a shorted capacitor of polar (Pca21) Hf0.5Zr0.5O2 (001) between IrAl(110) electrodes, 8 cation planes thick, ordered alloy, CsCl-type IrAl strained to fit the film, abrupt single-domain model, polarization counted from cubic fluorite, polarized from bottom to top, with one O moved from the film's outermost layer into the electrode at the top interface, one per 79 Å², neutral cell
functional: r²SCAN+rVV10
remark: not checked against measurements; an electrode reconstructed; the defect may be spread over several sites
electrons transferred from defect to bottom-electrode atoms (Bader): -0.12
number of electrons accepted from the defect by the atoms of the top electrode itself, from Bader charge analysis: -0.64
Bader charge on the moved O atom: -1.60 e
depth of the moved O beyond the electrode's first metal plane: 1.17 Å

short-circuited Pt(111)/Hf0.5Zr0.5O2(111)/Pt(111) capacitor with the film in the ferroelectric Pca2_1 phase, 6 cation planes thick, ordered alloy, fcc Pt strained to fit the film, abrupt single-domain model, polarization counted from cubic fluorite, polarized from bottom to top, with one O vacancy just under cation plane 3 from the bottom (by its place in the cubic fluorite), on a site that is threefold in the bulk, one per 45 Å², neutral cell
functional: r²SCAN+rVV10
remark: not checked against measurements; an electrode reconstructed; the defect may be spread over several sites
electrons transferred from defect to bottom-electrode atoms (Bader): 0.99
number of electrons accepted from the defect by the atoms of the top electrode itself, from Bader charge analysis: 0.00